DFT results

When CaMg3Rh4N4 (calcium magnesium rhodium nitride) (I-42m) is calculated with MS-B86bl, the mean density of states in a window of roughly ±0.4 eV centred on E_F is 0.381 states/eV per atom and the formation energy referenced to the P42/mmc phases of CaRhN and MgRhN is 6.356 meV per atom.
When Ga4AlBN6 (R3) (+2% uniaxial strain along [0001], other dimensions held) is calculated with DD-r²SCANH, the theoretical minimum direct band gap is 4.400 eV.
We ran PBEsol on Li6AsBi (P-6m2) (remark: doubtful: the gap is so narrow that the bands may be inverted) and found that its electron effective mass is 0.28 m_e.
We ran r2SCAN on Hf2AlSi2 (Immm) (+1.6% biaxial strain in the (010) plane) and found that its unit-cell edge length a is 3.907 angstrom, its b-axis length is 5.473 angstrom, its c-axis length is 7.879 angstrom, its mass per unit volume is 8.677 g/cc, its mean nearest-neighbour distance is 2.560 angstrom and its shortest Hf–neighbor distance in the first coordination shell is 2.785 angstrom.